Calculated properties

Compound	Space group	Functional	V/N [Å³/atom]
Hg7Pd2Cs3	I4/mmm	r2SCAN+rVV10	34.6